Simulation summary

## HfNb₂N₃ [P6̄m2, No. 187]
hybrid DFT (HSE06) results
volume: 10.8 Å³ per atom

## Lu₂AsO₂ [I4/mmm, No. 139]
hybrid DFT (HSE06) results
calculated band gap: 0.00 eV

## TiRuAl4 [Amm2]
HISS results
density of states within about 0.2 eV of the Fermi level: 0.356 states/eV per atom

## Ti₃MoRu₄ [P4/mmm, No. 123]
DFT (PBEsol) results
density of states within about 0.2 eV of the Fermi level: 0.559 states/eV per atom

## Ag₂HgGeSe₂Te₂ [Fmm2, No. 42], -1.5% [100] uniaxial strain
DFT (r2SCAN) results
volume: 29.3 Å³ per atom

## ordered K₀.₂Na₀.₈I [R3̄m, No. 166]
r2SCAN+SOC results
volume: 35.8 Å³ per atom

## Tl₃BiSe₃ [R3m, No. 160]
DFT (PBEsol) results
bulk modulus: 23 GPa

## ZrV [P4/nmm]
hybrid DFT (HSE06) results
density of states within about 0.2 eV of the Fermi level: 0.667 states/eV per atom
mean Fermi velocity: 3.845 10⁵ m/s